First-principles data

crystal & symmetry & case & functional & calculated band gap [eV] \\
\hline
GaAl2Sb3 & P3m1 & +2.4% uniaxial strain along [0001] & GW (G0W0@PBE) & 0.79 \\